Calculated properties

Calculations on LaPbRbBr6 (space group P-31c) with DFT-HSE06 yield a calculated E_g of 5.1 eV.
Calculations on Er(HSO4)3 (space group P21/c) with DFT-HSE06 (remark: 4f levels left out) yield a calculated E_g of 8.1 eV.
With DFT-HSE06, we obtain for Y5LaSb6 (space group C2/m) a calculated E_g of 0.0 eV.
Calculations on pyrochlore Ir2In2O7 with DFT-HSE06 yield a calculated E_g of 0.9 eV.
With DFT-HSE06, we obtain for GdSrLiSe3 (space group C2/m) a calculated E_g of 2.0 eV.
With DFT-HSE06, we obtain for Cu2Na2PoO6 (space group C2/m) a calculated E_g of 2.3 eV.
Calculations on CoCu2YRa2O7 (space group Pmmm) with DFT-HSE06 yield a calculated E_g of 1.7 eV.
Calculations on ZnIr2Ti3 (space group P4/mmm) with DFT-r2SCAN yield a calculated E_g of 0.0 eV.